crystal, symmetry, system, method, remark, result, measured
Hf2GaAl, Cmmm, -1% biaxial strain in the (010) plane, PBE, doubtful, average Fermi velocity 4.557 10⁵ m/s, -
hafnium mononitride, P63/mmc, -, PBEsol, doubtful, average Fermi velocity 6.589 10⁵ m/s, -
La2CdSi, Amm2, -, PBE, -, average Fermi velocity 2.048 10⁵ m/s, -
L10 MnPd, P4/mmm, -, LDA, not the ground state, average Fermi velocity 4.959 10⁵ m/s; spin polarisation in the vicinity of the Fermi level -42.28 %; maximum local spin moment 3.769 μB, "MnPd (CuAuI type, P4/mmm): ordered moment 4.4 μB (for Mn, 298 K, neutron diffraction)"
Pt3Ag, Pm-3m, -, BLYP, -, average Fermi velocity 3.841 10⁵ m/s, -
MnFeNi, Imm2, -1.2% equibiaxial strain in (001), PBEsol, doubtful, average Fermi velocity 2.176 10⁵ m/s; strain energy per atom 5.738 meV/atom; half-trace of the in-plane stress tensor (compression negative) -7.638 GPa, -
In2NSb, P-4m2, -, LDA, -, average Fermi velocity 5.258 10⁵ m/s, -
FeCoPtNi, Pmmm, "under uniaxial strain of +2% in the [010] direction, other dimensions fixed", PBEsol, doubtful, average Fermi velocity 3.404 10⁵ m/s; strain energy per atom 4.524 meV/atom, -